- orthorhombic SnSi2C3 (Imm2, #44): PET-OMAD-S (machine-learned potential) mixing enthalpy with respect to F-43m SiC and F-43m SnC 56.55 meV per atom